Calculated properties

crystal; case; functional; remark; effective coordination number in cation layer 1 (counted from the polarization's positive face); effective coordination number in cation layer 2 (counted from the polarization's positive face); effective coordination number in cation layer 3 (counted from the polarization's positive face); effective coordination number in cation layer 4 (counted from the polarization's positive face); effective coordination number in cation layer 5 (counted from the polarization's positive face); effective coordination number in cation layer 6 (counted from the polarization's positive face)
substrate-free Hf₀.₅Zr₀.₅O₂ film with a thickness of 8 cation layers, cut parallel to the (101) plane of the polar Pca21 crystal; polar axis: c, ordering: alternate Hf and Zr planes, adsorbate loading per face: 3 HCl per 37 Å²; r2SCAN+rVV10; "not checked against measurements; it may have no barrier to the lower form; only metastable"; 6.3; 6.5; 6.3; 6.5; 6.6; 6.3